First-principles data

LAK on r²SCAN geometries gives SiGe:Ga (F-43m, [Ga] = 1.5×10²¹ cm⁻³, 6.25% of the Si sublattice) (non-SOC calculation, ordered alloy host at its undoped r2SCAN lattice constants, periodic neutral impurity array) (remark: the same calculation in HSE06 missed its lab check) a conductivity effective mass of the undoped host with the same number of holes in the rigid-band model of 0.363 m0 and an unscreened plasma frequency ħω_p (rigid-band model of the undoped host, same hole density) of 2.36 eV.
r²SCAN on r²SCAN+rVV10 geometries predicts that 2H-WSe₂ (space group P63/mmc) with P replacing 1.56% of the Se atoms (5.0×10²⁰ cm⁻³) (bulk layered material, ordered neutral dopants, lattice constants fixed at pristine r2SCAN+rVV10 values, SOC neglected) (remark: the same calculation in HSE06 missed its lab check; the sampled k-points may miss some valleys) has a Drude effective mass of the pure host with as many valence-band holes on a homogeneous negative background of 0.889 m0 and an unscreened Drude plasma frequency of the pure host with equivalent jellium-compensated hole doping of 0.884 eV.
TASK on r²SCAN geometries predicts that bulk SiGe (F-43m) in which 0.926% of the germanium sites are occupied by aluminum (impurity density 2.2×10²⁰ cm⁻³) (non-SOC calculation, ordered alloy host at its undoped r2SCAN lattice constants, periodic neutral impurity array) (remark: the same calculation in HSE06 missed its lab check) has a conductivity effective mass of the undoped host with the same number of holes in the rigid-band model of 0.264 m0 and an unscreened plasma frequency ħω_p (rigid-band model of the undoped host, same hole density) of 1.07 eV.
LAK on r²SCAN+rVV10 geometries predicts that 2H-MoSe₂ (space group P63/mmc) with P replacing 2.08% of the Se atoms (6.7×10²⁰ cm⁻³) (bulk layered material, ordered neutral dopants, lattice constants fixed at pristine r2SCAN+rVV10 values, SOC neglected) (remark: the same calculation in HSE06 missed its lab check) has a conductivity effective mass of the undoped host with the same number of holes in the rigid-band model of 0.992 m0 and an unscreened plasma frequency ħω_p (rigid-band model of the undoped host, same hole density) of 0.967 eV.
LAK on r²SCAN+rVV10 geometries gives Nb-substituted 2H-MoTe₂ (P63/mmc, 12.5% of the Mo sublattice, 1.6×10²¹ dopants/cm³) (bulk layered material, ordered neutral dopants, lattice constants fixed at pristine r2SCAN+rVV10 values, SOC neglected) (remark: the same calculation in HSE06 missed its lab check; the sampled k-points may miss some valleys) a Drude effective mass of the pure host with as many valence-band holes on a homogeneous negative background of 1.41 m0 and an unscreened Drude plasma frequency of the pure host with equivalent jellium-compensated hole doping of 1.26 eV.
LAK on r²SCAN geometries predicts that heavily doped Si (Fd-3m) with In substituting for 1.56% of the host atoms (7.7×10²⁰ cm⁻³) (regularly spaced neutral dopants, constrained to the pristine r2SCAN cell, no SO coupling) (remark: the same calculation in HSE06 missed its lab check) has a conductivity effective mass of the undoped host with the same number of holes in the rigid-band model of 0.380 m0 and an unscreened plasma frequency ħω_p (rigid-band model of the undoped host, same hole density) of 1.68 eV.
TASK on r²SCAN geometries gives Bi-doped 3C-SiC (F-43m, 4.5×10²⁰ cm⁻³, 0.926% of C sites substituted) (regularly spaced neutral dopants, constrained to the pristine r2SCAN cell, no SO coupling) (remark: the same calculation in HSE06 missed its lab check) an optical effective mass of the undoped host in the rigid-band approximation at the same electron concentration of 0.308 m0 and an unscreened ħω_p (undoped host, rigid bands, same electron concentration) of 1.42 eV.
LAK on r²SCAN geometries gives c-Si (Fd-3m) containing 1.5×10²¹ Ga atoms per cm³ on lattice sites (3.12 at.%) (regularly spaced neutral dopants, constrained to the pristine r2SCAN cell, no SO coupling) (remark: the same calculation in HSE06 missed its lab check) a conductivity effective mass of the undoped host with the same number of holes in the rigid-band model of 0.409 m0 and an unscreened plasma frequency ħω_p (rigid-band model of the undoped host, same hole density) of 2.29 eV.
LAK on r²SCAN geometries gives heavily doped Si (Fd-3m) with Bi substituting for 1.56% of the host atoms (7.7×10²⁰ cm⁻³) (regularly spaced neutral dopants, constrained to the pristine r2SCAN cell, no SO coupling) (remark: the same calculation in HSE06 missed its lab check) an optical effective mass of the undoped host in the rigid-band approximation at the same electron concentration of 0.375 m0 and an unscreened ħω_p (undoped host, rigid bands, same electron concentration) of 1.69 eV.
TASK on r²SCAN geometries predicts that 3C-SiC (space group F-43m) doped with 3.0×10²¹ cm⁻³ Te occupying 6.25% of the C sites (regularly spaced neutral dopants, constrained to the pristine r2SCAN cell, no SO coupling) (remark: the same calculation in HSE06 missed its lab check) has an optical effective mass of the undoped host in the rigid-band approximation at the same electron concentration of 0.434 m0 and an unscreened ħω_p (undoped host, rigid bands, same electron concentration) of 4.39 eV.
DFT (r2SCAN) gives the P-4m2 phase of Si₃Ge with aluminum substituted for 3.12% of its germanium atoms (3.8×10²⁰ dopants per cm³) (non-SOC calculation, ordered alloy host at its undoped r2SCAN lattice constants, periodic neutral impurity array) (remark: the same calculation in HSE06 missed its lab check) a conductivity effective mass of the undoped host with the same number of holes in the rigid-band model of 0.324 m0 and an unscreened plasma frequency ħω_p (rigid-band model of the undoped host, same hole density) of 1.27 eV.
DFT (r2SCAN) gives heavily doped Si (Fd-3m) with Al substituting for 0.463% of the host atoms (2.3×10²⁰ cm⁻³) (regularly spaced neutral dopants, constrained to the pristine r2SCAN cell, no SO coupling) (remark: the same calculation in HSE06 missed its lab check) a conductivity effective mass of the undoped host with the same number of holes in the rigid-band model of 0.333 m0 and an unscreened plasma frequency ħω_p (rigid-band model of the undoped host, same hole density) of 0.975 eV.